Calculated properties

When NaCoF3 [R3] is calculated with a learned potential, harmonic, on a structure that the potential relaxed and DFT didn't, the lowest optical phonon at Γ (negative if imaginary) by a learned potential is 27 cm⁻¹, the highest phonon at Γ without the LO shift by a learned potential is 505 cm⁻¹, the lowest phonon among the waves that double the cell (negative if imaginary) by a learned potential is 29 cm⁻¹, the most imaginary phonon (negative, or 0 if there is none) by a learned potential is 0 cm⁻¹, the top of the phonon spectrum by a learned potential is 540 cm⁻¹ and the mean phonon frequency by a learned potential is 240 cm⁻¹. We ran PET-OMat, harmonic (on a structure that the potential relaxed and DFT didn't) on Na2NiF4 [Cmmm] and found that its lowest optical phonon at Γ (negative if imaginary) by a learned potential is 97 cm⁻¹, its highest phonon at Γ without the LO shift by a learned potential is 388 cm⁻¹, its lowest phonon among the waves that double the cell (negative if imaginary) by a learned potential is 16 cm⁻¹, its most imaginary phonon (negative, or 0 if there is none) by a learned potential is 0 cm⁻¹, its top of the phonon spectrum by a learned potential is 445 cm⁻¹ and its mean phonon frequency by a learned potential is 243 cm⁻¹. We ran a learned potential, harmonic, on a structure that the potential relaxed and DFT didn't on Ba3In2P4 [Pnnm] and found that its lowest optical phonon at Γ (negative if imaginary) by a learned potential is 37 cm⁻¹, its highest phonon at Γ without the LO shift by a learned potential is 321 cm⁻¹, its lowest phonon among the waves that double the cell (negative if imaginary) by a learned potential is 22 cm⁻¹, its most imaginary phonon (negative, or 0 if there is none) by a learned potential is 0 cm⁻¹, its top of the phonon spectrum by a learned potential is 326 cm⁻¹ and its mean phonon frequency by a learned potential is 159 cm⁻¹. When BaFe2O4 (barium monoferrite) [Ama2] is calculated with PET-OMat, harmonic (on a structure that the potential relaxed and DFT didn't), the lowest optical phonon at Γ (negative if imaginary) by a learned potential is -46 cm⁻¹, the highest phonon at Γ without the LO shift by a learned potential is 730 cm⁻¹, the lowest phonon among the waves that double the cell (negative if imaginary) by a learned potential is -2 cm⁻¹, the most imaginary phonon (negative, or 0 if there is none) by a learned potential is -46 cm⁻¹ and the top of the phonon spectrum by a learned potential is 744 cm⁻¹. We ran a learned potential, harmonic, on a structure that the potential relaxed and DFT didn't on KLi4Br5 [P21] and found that its lowest optical phonon at Γ (negative if imaginary) by a learned potential is 24 cm⁻¹, its highest phonon at Γ without the LO shift by a learned potential is 363 cm⁻¹, its lowest phonon among the waves that double the cell (negative if imaginary) by a learned potential is 11 cm⁻¹, its most imaginary phonon (negative, or 0 if there is none) by a learned potential is 0 cm⁻¹, its top of the phonon spectrum by a learned potential is 379 cm⁻¹ and its mean phonon frequency by a learned potential is 174 cm⁻¹. When Mn5Ni6P6 [I4/mmm] is calculated with PET-OMat, harmonic (on a structure that the potential relaxed and DFT didn't), the lowest optical phonon at Γ (negative if imaginary) by a learned potential is 19 cm⁻¹, the highest phonon at Γ without the LO shift by a learned potential is 512 cm⁻¹, the lowest phonon among the waves that double the cell (negative if imaginary) by a learned potential is -21 cm⁻¹, the most imaginary phonon (negative, or 0 if there is none) by a learned potential is -21 cm⁻¹ and the top of the phonon spectrum by a learned potential is 514 cm⁻¹. We ran a learned potential, harmonic, on a structure that the potential relaxed and DFT didn't on CoAlSi [Pnma] and found that its lowest optical phonon at Γ (negative if imaginary) by a learned potential is 105 cm⁻¹, its highest phonon at Γ without the LO shift by a learned potential is 458 cm⁻¹, its lowest phonon among the waves that double the cell (negative if imaginary) by a learned potential is 72 cm⁻¹, its most imaginary phonon (negative, or 0 if there is none) by a learned potential is 0 cm⁻¹, its top of the phonon spectrum by a learned potential is 474 cm⁻¹ and its mean phonon frequency by a learned potential is 287 cm⁻¹. We ran a learned potential, harmonic, on a structure that the potential relaxed and DFT didn't on K2Se3 (potassium triselenide) [P21212] and found that its lowest optical phonon at Γ (negative if imaginary) by a learned potential is 42 cm⁻¹, its highest phonon at Γ without the LO shift by a learned potential is 262 cm⁻¹, its lowest phonon among the waves that double the cell (negative if imaginary) by a learned potential is 29 cm⁻¹, its most imaginary phonon (negative, or 0 if there is none) by a learned potential is 0 cm⁻¹, its top of the phonon spectrum by a learned potential is 270 cm⁻¹ and its mean phonon frequency by a learned potential is 118 cm⁻¹. We ran PET-MAD, harmonic (on a structure that the potential relaxed and DFT didn't) on Li3W2N4 [R-3m] and found that its lowest optical phonon at Γ (negative if imaginary) by a learned potential is 40 cm⁻¹, its highest phonon at Γ without the LO shift by a learned potential is 750 cm⁻¹, its lowest phonon among the waves that double the cell (negative if imaginary) by a learned potential is 22 cm⁻¹, its most imaginary phonon (negative, or 0 if there is none) by a learned potential is 0 cm⁻¹, its top of the phonon spectrum by a learned potential is 750 cm⁻¹ and its mean phonon frequency by a learned potential is 437 cm⁻¹. When Ba3Yb2O5Br [P4/mmm] is calculated with PET-OMat, harmonic (on a structure that the potential relaxed and DFT didn't), the lowest optical phonon at Γ (negative if imaginary) by a learned potential is -98 cm⁻¹, the highest phonon at Γ without the LO shift by a learned potential is 642 cm⁻¹, the lowest phonon among the waves that double the cell (negative if imaginary) by a learned potential is -106 cm⁻¹, the most imaginary phonon (negative, or 0 if there is none) by a learned potential is -106 cm⁻¹ and the top of the phonon spectrum by a learned potential is 668 cm⁻¹. We ran PET-OMat, harmonic (on a structure that the potential relaxed and DFT didn't) on KCrSn2O6 [P2/m] and found that its lowest optical phonon at Γ (negative if imaginary) by a learned potential is 78 cm⁻¹, its highest phonon at Γ without the LO shift by a learned potential is 664 cm⁻¹, its lowest phonon among the waves that double the cell (negative if imaginary) by a learned potential is 22 cm⁻¹, its most imaginary phonon (negative, or 0 if there is none) by a learned potential is 0 cm⁻¹, its top of the phonon spectrum by a learned potential is 666 cm⁻¹ and its mean phonon frequency by a learned potential is 341 cm⁻¹. When CsSr2ReO6 [P21/m] is calculated with a learned potential, harmonic, on a structure that the potential relaxed and DFT didn't, the lowest optical phonon at Γ (negative if imaginary) by a learned potential is -62 cm⁻¹, the highest phonon at Γ without the LO shift by a learned potential is 850 cm⁻¹, the lowest phonon among the waves that double the cell (negative if imaginary) by a learned potential is -58 cm⁻¹, the most imaginary phonon (negative, or 0 if there is none) by a learned potential is -62 cm⁻¹ and the top of the phonon spectrum by a learned potential is 850 cm⁻¹. We ran PET-MAD, harmonic (on a structure that the potential relaxed and DFT didn't) on KMgBH6 [I4/mmm] and found that its lowest optical phonon at Γ (negative if imaginary) by a learned potential is -161 cm⁻¹, its highest phonon at Γ without the LO shift by a learned potential is 2436 cm⁻¹, its lowest phonon among the waves that double the cell (negative if imaginary) by a learned potential is -89 cm⁻¹, its most imaginary phonon (negative, or 0 if there is none) by a learned potential is -161 cm⁻¹ and its top of the phonon spectrum by a learned potential is 2449 cm⁻¹. We ran PET-OMat, harmonic, on a structure that the potential relaxed and DFT didn't on Mn5O8 [R-3m] and found that its lowest optical phonon at Γ (negative if imaginary) by a learned potential is 169 cm⁻¹, its highest phonon at Γ without the LO shift by a learned potential is 603 cm⁻¹, its lowest phonon among the waves that double the cell (negative if imaginary) by a learned potential is 68 cm⁻¹, its most imaginary phonon (negative, or 0 if there is none) by a learned potential is 0 cm⁻¹, its top of the phonon spectrum by a learned potential is 637 cm⁻¹ and its mean phonon frequency by a learned potential is 368 cm⁻¹. We ran a learned potential, harmonic, on a structure that the potential relaxed and DFT didn't on LiMnGeF7 [P3] and found that its lowest optical phonon at Γ (negative if imaginary) by a learned potential is 53 cm⁻¹, its highest phonon at Γ without the LO shift by a learned potential is 699 cm⁻¹, its lowest phonon among the waves that double the cell (negative if imaginary) by a learned potential is 30 cm⁻¹, its most imaginary phonon (negative, or 0 if there is none) by a learned potential is 0 cm⁻¹, its top of the phonon spectrum by a learned potential is 701 cm⁻¹ and its mean phonon frequency by a learned potential is 320 cm⁻¹.